Simulation summary

compound & space group & system & method & substitution energy E$_{sub}$ [eV] \\
\hline
Ca$_2$O$_4$Sn & Pbam, no. 55 & bismuth at the calcium position, 1 in every 8 substituted & DFT (PBEsol) & 5.92 \\